First-principles data

When an In atom (neighbours O at 2.07, 2.12, 2.12 and 2.27 Å; H at 1.80 Å; nearest metal Zn at 2.99 Å; 1.8 Å from the defect) at an O vacancy holding one H (charge 0; as H on metal; the missing O was bonded to 3 In; nearest metals In at 2.0 Å, In at 2.2 Å, In at 2.3 Å, Zn at 3.1 Å and In at 3.1 Å) in amorphous-phase InGaZnO4 is calculated with r2SCAN meta-GGA (remark: not checked against measurements; a learned potential made the glass; the structure isn't a minimum in HSE06; it may ionize in a larger cell; this method's Ga and In couplings were 30 to 70% too small in two measured radicals; the isotropic part lacks core polarization; this form is never the stable one in HSE06), the Fermi contact term for ¹¹⁵In is -105 MHz, the principal hyperfine parameter Aii of ¹¹⁵In (smallest in magnitude) is -95.0 MHz, the ¹¹⁵In A-tensor principal value (middle by absolute value) is -109 MHz and the largest-magnitude principal value of the ¹¹⁵In hyperfine tensor is -111 MHz.

When an In atom (neighbours O at 2.11, 2.13, 2.14, 2.15 and 2.18 Å; nearest metal Zn at 3.11 Å; 7.48 Å from the defect) at an O vacancy holding one H (charge 0; as H on metal; the missing O was bonded to 2 In and 1 Zn; nearest metals Zn at 1.8 Å, In at 1.8 Å, In at 3.3 Å, Ga at 3.5 Å and In at 3.5 Å) in amorphous indium gallium zinc oxide with an atomic ratio of In:Ga:Zn = 4:2:3 is calculated with r2SCAN meta-GGA (remark: not checked against measurements; a learned potential made the glass; it may ionize in a larger cell; this method's Ga and In couplings were 30 to 70% too small in two measured radicals; the isotropic part lacks core polarization; this form is never the stable one in HSE06), the Fermi contact term for ¹¹⁵In is 111 MHz, the principal hyperfine parameter Aii of ¹¹⁵In (smallest in magnitude) is 108 MHz, the ¹¹⁵In A-tensor principal value (middle by absolute value) is 109 MHz and the largest-magnitude principal value of the ¹¹⁵In hyperfine tensor is 116 MHz.